First-principles data

In the lab, unstrained Co2MnSi (Fm-3m) shows a saturation moment per atom of 1.27 μB. DFT (PBEsol) predicts that Heusler Co2MnSi (biaxial ε∥ = -1%, (111) plane) has a magnetic moment of 1.25 Bohr magnetons per atom.
N12-SX predicts that O6Si2SnZn (space group #146) (with the lattice vectors of SnZnGe2O6) has a computed lowest direct band-gap energy E_dir of 4.326 eV.
DFT (PBEsol) gives CoFe4Mn3 (space group #10) (pressurized to 15 GPa) a cell volume per atom of 10.1 Å³ per atom.
MACE-MPA-0 (machine-learned potential) predicts that V4WIr5 (space group P4/mmm) has a formation energy per atom of -0.44 eV per atom.
OFR2 gives C12H11Cl3CoN6 (space group #2) (pressurized to 1 GPa) a maximum local spin moment of 2.465 μ_B.
DFT (PBEsol) predicts that Br3In2Na (space group #15) (C2 ordered phase, 56% dissimilar pairs) (remark: doubtful: it relaxed to a cell whose proportions differ from the given one's by over 8%) has an orientationally averaged electronic relative permittivity εr,∞ of 5.622 and a polarization-averaged long-wavelength refractive index of 2.371.
BEEF-vdW predicts that As2In3NaS2 (space group #115) (remark: doubtful: the result may have an error that comes from the set-up or the analysis) has a lowest zone-center optical phonon frequency (negative if imaginary) of 40.81 cm^-1.
In the lab, GaAs (zincblende, F-43m) shows a density of 5.316 g/cm³ (300 K). r2SCAN meta-GGA gives GaAs (gallium arsenide) (space group #63) a density of 6.115 g cm⁻³, a mean distance to the closest neighbouring atom of 2.582 Å, a lattice constant a of 5.300 Å, a lattice parameter b of 5.306 Å, a cell length c of 16.76 Å and an average Ga-site bond length (6 nearest neighbors) of 2.748 Å.
r2SCAN meta-GGA predicts that ordered ZnSe0.5S0.5 (space group #115) has a computed lowest direct band-gap energy E_dir of 2.177 eV.
rSCAN gives Ag5Pt5Sn2 (space group #47) a computed bandgap of 0.00 eV.
r²SCAN+D3(BJ) predicts that P2STe2 (space group #166) has a harmonic mean of the directional hole effective masses of 0.249 m_e.
r2SCAN meta-GGA gives BiBr6Cs2In (space group #225) (biaxial ε∥ = +2%, (001) plane) an average electron effective mass of 0.20 m_e.